Calculated properties

With r2SCAN, we obtain for CsLa₄Ni₉ZnGe₁₀ (Cc) a density ρ of 7.10 g cm⁻³, an energy above the lowest-energy combination of other phases of 45 meV/atom, a cohesive energy per atom of 4.52 eV atom⁻¹ and a DOS at the Fermi level of 0.51 per eV per atom.

Measurements on SiC (P63mc) find a formation enthalpy of -65.2 kJ/mol, or -0.338 eV/atom (6H, 298 K). With r2SCAN, we obtain for moissanite-6H (carborundum) a heat of formation of -0.30 eV atom⁻¹.

Calculations on Zr₃O₃N₂ (C2/c) with r2SCAN yield a heat of formation of -2.85 eV atom⁻¹.

Calculations on the (010) surface of ordered CdSn₀.₅Ge₀.₅N₂ (Pc) with r2SCAN+rVV10 yield an ionization energy of 5.53 eV.

With a learned potential, on slabs that it relaxed and DFT didn't, we obtain for RbVF₄ (P6̄2m) a weighted surface energy ⟨γ⟩ from the Wulff construction (slabs optimised with an ML potential, not with DFT) of 0.37 J/m2, a fractional contribution of the dominant facet family to the Wulff surface area, using MLFF-relaxed rather than DFT-relaxed slabs of 69 %, a flatness of the Wulff construction from slabs optimized with a machine-learned interatomic potential and not with DFT of 1, an elongation of the equilibrium crystal shape from slabs relaxed with a machine-learned potential rather than DFT of 1.76 and a Wulff shape sphericity (MLIP-relaxed slabs, no DFT relaxation) of 0.89.

Calculations on In₂AlN₃ (Cmc2₁) with G₀W₀@r2SCAN (with r2SCAN's spin-orbit coupling added) yield a theoretical direct QP gap (G₀W₀+SOC) of 2.24 eV and a theoretical offset of the smallest direct gap above the band gap in G0W0 with SOC of 0.00 eV.

Calculations on NaWO₃ (Pnma) with r2SCAN yield a shear modulus of 99 GPa and a Young modulus of 241 GPa.

Calculations on spinel cadmium aluminum oxide (Fd3̄m) with r2SCAN yield a bulk elastic modulus of 196 GPa.

Calculations on RbNi₁₂CuZn₉Sb₂ (P4/mmm) with r2SCAN yield a volume per atom of 14.1 Å3/atom.

Experimentally, Ag2GeTe3 (phase not stated) has a band gap of 0.25 eV (thermal gap, transport). With HSE06, we obtain for Ag₂GeTe₃ (Cc) a theoretical band gap of 1.28 eV.

With derived from a search for surface states (r2SCAN), we obtain for Be2AlCN (P63/mmc) a semilocal Eg(surface)/Eg(bulk) of 100 %.

Calculations on the (001) surface of ScPt₅Ga₂ (P4/mmm) with RPA, on RPBE's structures yield an adsorption energy of CO in the random phase approximation of -0.03 eV.